Within transition-state theory on r2SCAN+rVV10, the reaction Si-N + HCl → Si-Cl + H-N of one molecule with one Si-N bond in hydrogenated amorphous silicon carbonitride (SiCN:H) with 21% H (modelled as Si46N32C26H28) (at one 1.79 Å bond picked for a low product, with the attacked Si bonded to 1 H and 3 N, and the leaving N to 3 Si at angles of 89° and 120° to the bond) (remark: not checked against measurements; the glass is a bond-switching model; this glass's gap and easiest reactions may be those of defects; the highest of 2 saddles; no tunnelling or back reaction) is found to have a log10 of the rate constant in s⁻¹ from the pre-reaction complex at 400 °C of 3.3, a log10 of the rate in s⁻¹, normalized per bond, at the equilibrium gas loading for 1 bar and 400 °C of 0.3, a log10 of the rate constant in s⁻¹ from the pre-reaction complex at 900 °C of 7.2 and a log10 of the rate in s⁻¹, normalized per bond, at the equilibrium gas loading for 1 bar and 900 °C of 2.6.
outward diffusion of H at the TiN(100) surface (most weakly held atom of an adsorbed H layer, 9.8 atoms per nm² (7 per cell), remainder left on the surface, deeper minimum (2.15–4.3 Å) to shallower minimum (≤ 2.15 Å), both lowest-energy sites, tunneling ignored) was studied in RPBE + harmonic transition-state theory on rescaled rev-vdW-DF2 geometries and vibrations (remark: not checked against measurements), where its decadic logarithm of the 200 °C rate coefficient in s⁻¹ equals 9.5, its decadic logarithm of the 300 °C rate coefficient in s⁻¹ equals 10.1 and its decadic logarithm of the 400 °C rate coefficient in s⁻¹ equals 10.6.
Within r2SCAN+rVV10 + harmonic transition-state theory on rescaled rev-vdW-DF2 geometries and vibrations, subsurface O migration toward the (111) surface of Cu (5.9 O/nm² adlayer (3 per cell), initial state: weakest-bound atom at its most stable site up to 2.15 Å deep, final state: at its most stable surface site, others adsorbed throughout) (remark: not checked against measurements; a host atom moved far off its site; rough, as the saddle is mainly a motion of other atoms; the saddle leads to a state with another adatom moved) is found to have a decadic logarithm of the 200 °C rate coefficient in s⁻¹ of 10.2, a decadic logarithm of the 300 °C rate coefficient in s⁻¹ of 10.7 and a decadic logarithm of the 400 °C rate coefficient in s⁻¹ of 11.0.
oxygen in-diffusion at the stepped Ru(10-15) surface (4.9 at./nm² of adsorbed O (5 per simulation cell), surface-to-subsurface migration of the weakest-bound atom between its most stable sites, final depth up to 2.15 Å, others as surface spectators) was studied in rev-vdW-DF2 + harmonic transition-state theory (remark: not checked against measurements), where its decadic logarithm of the 200 °C rate coefficient in s⁻¹ equals -10.4, its decadic logarithm of the 300 °C rate coefficient in s⁻¹ equals -6.4 and its decadic logarithm of the 400 °C rate coefficient in s⁻¹ equals -3.5.
N in-diffusion at C49-TiSi2(021) with Si termination (axes a < c < b, 1.2 N atoms/nm², from its most stable site on the surface to that up to 2.37 Å deep) was studied in BEEF-vdW + harmonic transition-state theory on rescaled rev-vdW-DF2 geometries and vibrations (remark: not checked against measurements; the real surface would probably be partly covered by its own adatoms), where its decadic logarithm of the 200 °C rate coefficient in s⁻¹ equals -14.7, its decadic logarithm of the 300 °C rate coefficient in s⁻¹ equals -9.9 and its decadic logarithm of the 400 °C rate coefficient in s⁻¹ equals -6.5.
Within rev-vdW-DF2 + harmonic transition-state theory, C out-diffusion at the Si-terminated MnP-type RhSi(011) surface (b shortest, c longest axis, 1.3 C atoms/nm², from the most stable site 2.15–4.3 Å below the surface to the most stable one up to 2.15 Å below) (remark: not checked against measurements; a whole plane shifted sideways, so it may depend on the slab's size) is found to have a decadic logarithm of the 200 °C rate coefficient in s⁻¹ of 1.3, a decadic logarithm of the 300 °C rate coefficient in s⁻¹ of 3.4 and a decadic logarithm of the 400 °C rate coefficient in s⁻¹ of 4.9.
inward migration of O at the NbSi2(10-12) surface with Si termination (1.0 O/nm², most stable surface site → most stable subsurface site within the top 2.15 Å) was studied in RPBE + harmonic transition-state theory on rescaled rev-vdW-DF2 geometries and vibrations (remark: not checked against measurements; the saddle leads to a state with a displaced host atom), where its decadic logarithm of the 200 °C rate coefficient in s⁻¹ equals -10.7, its decadic logarithm of the 300 °C rate coefficient in s⁻¹ equals -6.6 and its decadic logarithm of the 400 °C rate coefficient in s⁻¹ equals -3.7.
Within transition-state theory on r2SCAN+rVV10, the reaction Ge-S + H2 → Ge-H + H-S of one molecule with one Ge-S bond in glassy GeS2 (one typical bond, r = 2.26 Å, θ(Ge–S–Ge) = 82°, nearest neighbors of attacked Ge: 4 S, of leaving S: 2 Ge) (remark: not checked against measurements; a learned potential made the glass; may be several orders of magnitude too high; no tunnelling or back reaction) is found to have a log10 of the rate constant in s⁻¹ from the pre-reaction complex at 25 °C of -19.5 and a log10 of the rate in s⁻¹, normalized per bond, at the equilibrium gas loading for 1 bar and 25 °C of -28.6.
The reaction La-O + H2 → La-H + H-O of one molecule with one La-O bond in glassy La2Si2O7 (one representative site: d(La–O) = 2.64 Å, attacked La neighbors 8 O, leaving O neighbors 1 Si + 3 La, ∠La–O–X = 94°, 98°, 113° from this bond) was studied in transition-state theory on r2SCAN+rVV10 (remark: not checked against measurements; a learned potential made the glass; other bonds change too; may be several orders of magnitude too high; the search is unsure in glasses with a metal; the attacked bond doesn't fully break; no tunnelling or back reaction), where its log10 of the rate constant in s⁻¹ from the pre-reaction complex at 25 °C equals -22.0 and its log10 of the rate in s⁻¹, normalized per bond, at the equilibrium gas loading for 1 bar and 25 °C equals -30.3.
subsurface B migration toward the (111) surface of Mo (B areal density 1.9 nm⁻², from the energetically preferred site 2.15–4.3 Å below the surface to that in the top 2.15 Å) was studied in rev-vdW-DF2 + harmonic transition-state theory (remark: not checked against measurements), where its decadic logarithm of the 200 °C rate coefficient in s⁻¹ equals -2.7, its decadic logarithm of the 300 °C rate coefficient in s⁻¹ equals 0.1 and its decadic logarithm of the 400 °C rate coefficient in s⁻¹ equals 2.0.
O penetration into CoSi2(110) (Co/Si termination) (O overlayer of areal density 9.9 nm⁻² (8 atoms per cell), most weakly held atom penetrating from its optimal site no more than 2.15 Å beneath the surface to its optimal site 2.15 to 4.3 Å beneath it, remainder left adsorbed) was studied in RPBE + harmonic transition-state theory on rescaled rev-vdW-DF2 geometries and vibrations (remark: not checked against measurements; metastable, as a structure with a displaced host atom lies lower), where its decadic logarithm of the 200 °C rate coefficient in s⁻¹ equals -9.1, its decadic logarithm of the 300 °C rate coefficient in s⁻¹ equals -5.2 and its decadic logarithm of the 400 °C rate coefficient in s⁻¹ equals -2.5.